r2SCAN + SOC + a Boltzmann size-effect model run on beta-ZrSi (Cmcm, no. 63), averaged over orientations, single crystal with fully diffuse surfaces (remark: not checked against measurements; its bulk resistivity comes from a calculation that missed its lab check) finished: resistivity of a 5 nm wide square wire at 295 K = 61.8 μΩ cm, resistivity of a 10 nm wide square wire at 295 K = 37.7 μΩ cm, resistivity of a 20 nm wide square wire at 295 K = 25.3 μΩ cm, resistivity of a 50 nm wide square wire at 295 K = 17.9 μΩ cm
B2GP-PLYP-D3(BJ)//ωB97X-D3(BJ) run on the gas-phase dissociation ZnEt(OSiH3) → Zn(OSiH3) + C2H5 (remark: not checked against measurements) finished: bond strength (BDE, 0 K) = 2.95 eV
r2SCAN ΔSCF on r2SCAN+rVV10 geometries run on non-crystalline Al₂O₃ carrying 7.2 OH per nm² of surface, N atom (bonded to 2 C) of intact adsorbed 1,2,4-triazole, coverage 0.90 per nm² (remark: not checked against measurements; one small patch, and a learned potential made the glass; the surface is metastable, as it has a lower form) finished: core-level N 1s binding-energy shift (relative to N bonded to 2 C in gaseous triazole) = -0.15 eV, initial-state part of the N 1s shift (relative to N bonded to 2 C in gaseous triazole) = 0.73 eV, final-state (screening) part of the N 1s shift (relative to N bonded to 2 C in gaseous triazole) = -0.88 eV
transition-state theory on r2SCAN+rVV10 run on clean Mo(110), reaction Mo(CO)6 → Mo(CO)6* (between the inhibitors) at a full inhibitor layer of (dimethylamino)trimethylsilane (bound by SiMe3(NMe2) → SiC5H14N* + ½ H2; 2.0 per nm²), 1.54 nm² cell, gas at 10 Pa (remark: not checked against measurements; from a constrained structure, not a true saddle; its electronic state is in doubt; other bonds change too; the inhibitors move aside, over an unknown barrier; the top may be a constrained point on the way into the layer; with estimated vibrations) finished: log10 of the site-normalised net rate (s⁻¹) at 150 °C, parallel reactions not considered = -4.9, log10 of the site-normalised net rate (s⁻¹) at 250 °C, parallel reactions not considered = -4.3, log10 of the site-normalised net rate (s⁻¹) at 350 °C, parallel reactions not considered = -3.9